First-principles data

r2SCAN meta-GGA predicts that Pd4AgAu4 (space group I4/mmm, No. 139) has a ratio of absorption cross-section to particle volume for a small sphere suspended in water at wavelengths of 400 to 700 nm of 20 μm²/μm³ and a ratio of absorption cross-section to particle volume for a small sphere suspended in water at wavelengths of 700 to 1350 nm of 5.0 μm²/μm³.
r²SCAN+rVV10 predicts that Cs2Se3S2 (space group C2/m, No. 12) has an ε′(633 nm) of 7.3 and an imaginary part of the dielectric function at 633 nm of 3.2.
r2SCAN meta-GGA gives MnCr2SbO8 (space group Cmmm, No. 65) an average manganese spin moment with its induced spin polarisation included of 2.79 μ_B and an average chromium spin moment with its induced spin polarisation included of 2.4 μ_B.
r²SCAN+rVV10 gives C10H11ClCuN4O (space group P-1, No. 2) an energy above the hull (EAH) of 287 meV atom⁻¹, an atomisation energy per atom of 4.73 eV per atom and a crystal density of 1.81 g/cc.
r2SCAN meta-GGA predicts that Zr2CoSi (space group P21/m, No. 11) has a ħω_p of 2.34 eV, a Fermi velocity vF (rms) of 2.03 ×10⁵ m/s, a product of resistivity and mean free path of 20.4 ×10⁻¹⁶ Ω m², a ħω_p,min of 1.94 eV, a largest principal value of ωp of 2.62 eV and a ρλ along the most favorable axis of 16.4 ×10⁻¹⁶ Ω m².
r2SCAN meta-GGA predicts that Sc3MgRu2 (space group P4/mmm, No. 123) has an ε2^inter(0.5 eV) of 69, an ε2^inter(0.75 eV) of 38, an ε2^inter(1 eV) of 16, an ε2^inter(1.25 eV) of 16, an ε2^inter(1.5 eV) of 16 and an ε2^inter(2 eV) of 15.
r2SCAN meta-GGA gives Na3Cr2ZrSe6 (space group C2/m, No. 12) an atomic volume of 22 A^3/atom.
r²SCAN+rVV10 predicts that CrGeOS (space group Amm2) has a ħω_p of 4.45 eV, a Fermi velocity vF (rms) of 7.73 ×10⁵ m/s, a product of resistivity and mean free path of 22.4 ×10⁻¹⁶ Ω m², a ħω_p,min of 0.59 eV, a largest principal value of ωp of 5.73 eV and a ρλ along the most favorable axis of 14.7 ×10⁻¹⁶ Ω m².